PtIrGeSi (space group #31) | PET-OMat-S (machine-learned potential) | volume: 15.6 Å³/atom
Zn3MgCd2S2Se4 (space group #1) | PBEsol | hole mass (harmonic mean over directions): 0.300 m_e | shear modulus (Hill average): 21.85 GPa | Young's modulus (Hill average): 58.50 GPa | highest zone-centre vibration of the computed cell: 346.8 cm⁻¹ | energy of mixing from CdZn2SSe2 and CdMg2SSe2 in the Imm2 structure: 4.798 meV/atom | Poisson's ratio (Hill average): 0.339